First-principles data

We ran hybrid DFT (HSE06) on a Ca(Ba)⁰ center in orthorhombic Au2 Ba1 Ca2 [Cmc21] (cell size N_atoms = 30) and found that its density of states within about 0.4 eV of the Fermi energy is 0.545 states/eV per atom.

We ran r²SCAN+D3(BJ) on monoclinic Se12 Ta7 [C2/m] and found that its density of states within about 0.4 eV of the Fermi energy is 0.458 states/eV per atom.

When a Sb(Si) center in cubic Li1 Ni2 Si1 [Fm-3m] (1 out of 8) is calculated with MS-PBEl, the density of states within about 0.4 eV of the Fermi energy is 0.553 states/eV per atom.

When a Vac(N)⁰ center (site 1 of 2) in monoclinic C2 Hf8 N3 [C2/m] (cell size N_atoms = 26) is calculated with DFT-LDA, the density of states within about 0.4 eV of the Fermi energy is 0.517 states/eV per atom.

We ran optB86b-vdW on a Va(Ru)⁰ center in tetragonal Ru1 Si2 V5 [P-4m2] (cell size N_atoms = 32) and found that its density of states within about 0.4 eV of the Fermi energy is 0.805 states/eV per atom.

When a neutral C interstitial in Au6Cu [P4/mmm] (28-atom cell) is calculated with vdW-DF3-opt1, the density of states within about 0.4 eV of the Fermi energy is 0.297 states/eV per atom.

We ran vdW-DF on orthorhombic Al4 Pt2 Ta1 Ti1 [Pmm2] and found that its density of states within about 0.4 eV of the Fermi energy is 0.656 states/eV per atom.

We ran HSE03 on SrCu2O3 [Pmmn] and found that its density of states within about 0.4 eV of the Fermi energy is 0.249 states/eV per atom.

When Co substituting for Pd in FePd2Ni7 [P2/m] (1 in 6) is calculated with DFT (r2SCAN), the density of states within about 0.4 eV of the Fermi energy is 0.974 states/eV per atom, the spin polarisation near the Fermi level is -70.65 %, the total spin magnetic moment of the cell is 28.39 μB and the largest local magnetic moment (spin contribution) is 3.138 μB.

We ran DFT (PBEsol) on triclinic Au4 Ga1 Pt2 Sn5 [P1] (two widely spaced dopants) and found that its density of states within about 0.4 eV of the Fermi energy is 0.396 states/eV per atom and its energy change ΔE on forming the pair from isolated defects is -0.026 eV.

When a Vac(Zn)⁰ center (site 1 of 2) in tetragonal Ge1 Sb4 Zn3 [I-42m] (cell size N_atoms = 32) is calculated with SCAN+rVV10, the density of states within about 0.4 eV of the Fermi energy is 0.450 states/eV per atom.

When trigonal Ba1 Ca2 Fe2 O9 Ru1 [P3m1] is calculated with OFR2, the density of states within about 0.4 eV of the Fermi energy is 0.360 states/eV per atom, the spin polarisation near the Fermi level is 18.08 % and the largest local magnetic moment (spin contribution) is 3.099 μB.

When tetragonal Au6 Mg1 [P4/mmm] is calculated with vdW-DF-cx, the density of states within about 0.4 eV of the Fermi energy is 0.273 states/eV per atom.

We ran DFT (r2SCAN) on Pb substituting for Nb in HfNb2Mo8 [C2/m] (25% Pb) and found that its density of states within about 0.4 eV of the Fermi energy is 0.622 states/eV per atom.

When rhombohedral Al1 Ba2 Zn1 [R3m] is calculated with DFT (r2SCAN), the density of states within about 0.4 eV of the Fermi energy is 0.975 states/eV per atom.

We ran hybrid DFT (HSE06) on monoclinic La6 P1 S5 [C2/m] and found that its density of states within about 0.4 eV of the Fermi energy is 0.401 states/eV per atom.

When a Ga(Al) center (next to 8 Ag and 4 Al) in tetragonal Ag5 Al3 [P-4m2] (1 out of 12) is calculated with hybrid DFT (HSE06), the density of states within about 0.4 eV of the Fermi energy is 0.221 states/eV per atom.

When W substituting for Mn (next to 3 Hf, 6 Mn and 3 Ti) in HfTi2Mn8Zn [P3m1] (12.5% W) is calculated with DFT-LDA, the density of states within about 0.4 eV of the Fermi energy is 1.142 states/eV per atom.

When a Nb(Ta) center in triclinic C4 Mo1 Ta1 Zr2 [P1] (1 out of 4) is calculated with DFT-LDA (remark: doubtful: the cells may differ in a second way, such as a distortion that only some of them made, so their differences needn't come from the stated change), the density of states within about 0.4 eV of the Fermi energy is 0.346 states/eV per atom.

When an In(Sn) center (site 2 of 6) in triclinic Ge4 Sn3 [P1] (1 out of 12) is calculated with DFT-LDA, the density of states within about 0.4 eV of the Fermi energy is 0.149 states/eV per atom.

When triclinic Ba1 Ir1 O5 [P-1] is calculated with DFT (r2SCAN), the density of states within about 0.4 eV of the Fermi energy is 0.573 states/eV per atom.

We ran DFT (PBEsol) on vanadium incorporated on the Hf sublattice in rhombohedral Hf6 O1 [R-3] (1 out of 24) and found that its density of states within about 0.4 eV of the Fermi energy is 0.678 states/eV per atom.

We ran WC on Re substituting for Pd in L12 FePd3 [Pm-3m] (1 in 24) (remark: doubtful) and found that its density of states within about 0.4 eV of the Fermi energy is 0.959 states/eV per atom, its spin polarisation near the Fermi level is -43.13 %, its total spin magnetic moment of the cell is 30.68 μB and its largest local magnetic moment (spin contribution) is 3.234 μB.

When a Sc(Ti) center in cubic Fe4 Mn1 Ti1 [F-43m] (1 out of 4) is calculated with r²SCAN+rVV10 (remark: doubtful), the density of states within about 0.4 eV of the Fermi energy is 0.769 states/eV per atom, the spin polarisation near the Fermi level is -10.16 %, the total spin magnetic moment of the cell is 44.78 μB and the largest local magnetic moment (spin contribution) is 3.621 μB.

We ran DFT (r2SCAN) on Hf6FeNi [C2/m] and found that its density of states within about 0.4 eV of the Fermi energy is 0.992 states/eV per atom.

We ran DFT (PBEsol) on a Vac(Fe)⁰ center in tetragonal As2 Ba1 Fe1 Mn1 [I-4m2] (cell size N_atoms = 25) (remark: doubtful) and found that its density of states within about 0.4 eV of the Fermi energy is 0.638 states/eV per atom, its spin polarisation near the Fermi level is 15.87 %, its total spin magnetic moment of the cell is 6.878 μB and its largest local magnetic moment (spin contribution) is 2.828 μB.

We ran DFT (PBEsol) on hexagonal As3 K2 Mo3 [P-6m2] and found that its density of states within about 0.4 eV of the Fermi energy is 0.530 states/eV per atom.

When a Mn(Ni) center in ε-nickel nitride (1 out of 18) is calculated with DFT (r2SCAN), the density of states within about 0.4 eV of the Fermi energy is 0.631 states/eV per atom, the spin polarisation near the Fermi level is -5.47 %, the total spin magnetic moment of the cell is 3.562 μB and the largest local magnetic moment (spin contribution) is 3.063 μB.

When tetragonal Mg3 Si2 [P4/mbm] is calculated with rev-vdW-DF2, the density of states within about 0.4 eV of the Fermi energy is 0.259 states/eV per atom.

When an In(Ge) center in hexagonal Ge1 N3 Ti4 [P63/mmc] (dopant: In, 16.7%) is calculated with hybrid DFT (HSE06), the density of states within about 0.4 eV of the Fermi energy is 0.338 states/eV per atom.

When a Ta(Pt)⁰ center (site 4 of 5) in tetragonal ordered Ta0.5Nb0.5Pt7 [P4/mmm] (cell size N_atoms = 32) is calculated with OFR2, the density of states within about 0.4 eV of the Fermi energy is 0.788 states/eV per atom.

When a Cl(Se) center in cubic Cu3 Mo1 Se4 [P-43m] (1 out of 16) is calculated with DFT (r2SCAN), the density of states within about 0.4 eV of the Fermi energy is 0.664 states/eV per atom.